gaseous La(allyl)3, name: tris(allyl)lanthanum by ωB97M-V//ωB97X-D3(BJ) → C 2p weight in the hole orbital created by vertical ionization 85 %, La 5d weight in the hole orbital created by vertical ionization 10 %, rms radius of the hole orbital for vertical ionization 2.1 Å
gaseous Mg(tBu)2, name: bis(tert-butyl)magnesium by ωB97M-V//ωB97X-D3(BJ) → C 2p weight in the hole orbital created by vertical ionization 70 %, H 1s weight in the hole orbital created by vertical ionization 20 %, C 2s weight in the hole orbital created by vertical ionization 6 %, fraction of the vertically ionized orbital outside the occupied free-atom shells 5 %, rms radius of the hole orbital for vertical ionization 2.6 Å
gaseous Co(EtCp)(OH), name: (ethylcyclopentadienyl)(hydroxo)cobalt by ωB97M-V//ωB97X-D3(BJ) (remark: spin-contaminated) → C 2p weight in the hole orbital created by vertical ionization 79 %, Co 3d weight in the hole orbital created by vertical ionization 11 %, O 2p weight in the hole orbital created by vertical ionization 5 %, rms radius of the hole orbital for vertical ionization 1.9 Å
gaseous Ta(CH2SiMe3)Cl4, name: tetrachloro(trimethylsilylmethyl)tantalum by ωB97M-V//ωB97X-D3(BJ) → C 2p weight in the hole orbital created by vertical ionization 61 %, Cl 3p weight in the hole orbital created by vertical ionization 12 %, Ta 5d weight in the hole orbital created by vertical ionization 10 %, Si 3p weight in the hole orbital created by vertical ionization 8 %, H 1s weight in the hole orbital created by vertical ionization 4 %, rms radius of the hole orbital for vertical ionization 2.2 Å